DFT results

[r2SCAN] PbTiO3(010) surface [P2/c, no. 13], outermost layer Pb, subsurface 2 O and Ti: Δz of surface Pb (positive away from the slab center) = -1.36 Å
[PBE0] monoclinic HfO2, W incorporated on the Hf sublattice next to C incorporated on the O sublattice (W_Hf–C_O) (remark: the host may rearrange around C_O–W_Hf(+4); C_O–W_Hf can rearrange into a lower defect): pairing energy (isolated defects minus complex) for (C_O-W_Hf)^{+4} formed from C_O^{+3} + W_Hf^{+1} = 0.45 eV
[r2SCAN with HSE06 band edges] K3ErSi3O8(OH)2 [Pnma, no. 62], vacant O site (Va_O), Wyckoff position 8d at (0.13, 0.02, 0.91) (remark: further charges may be stable; 4f levels left out): charge-state transition level (+2/0) referenced to the VBM = 2.93 eV, charge-state transition level (+2/0) under the CBM = 3.60 eV
[r2SCAN+rVV10 with HSE06 band edges] MgAl2S4 [R-3m, no. 166]: p-type pinning energy E_pin(p) − E_VBM = 1.12 eV, n-type pinning energy below the conduction band minimum = 0.66 eV
[r2SCAN+rVV10] Sr10Bi4O3(001) surface [I4/mmm, no. 139], outermost layer SrBi, subsurface Sr2O and, on the other side, outermost layer O, subsurface 2 Sr: surface energy γ̄ (mean of top and bottom surfaces) = 0.39 J/m^2, tensile surface stress averaged over both faces and all in-plane directions = 0.9 N/m
[HSE06] Ca6Sb2AsP [P21/c], C on As's site: charge-state transition level (+1/0) referenced to the VBM = 0.23 eV, charge-state transition level (+1/0) under the CBM = 1.46 eV, charge-state transition level (0/−1) referenced to the VBM = 0.83 eV, charge-state transition level (0/−1) under the CBM = 0.87 eV
[r2SCAN] Bi6TeO12 [R-3], (11-20) surface, ending in Bi over O and O: mean of the two principal surface stresses (tension positive) = 0.3 N/m
[r2SCAN] MnP-type RhSi(101) surface, outermost layer Si, subsurface Si and 2 Rh: mean of the two principal surface stresses (tension positive) = 3.2 N/m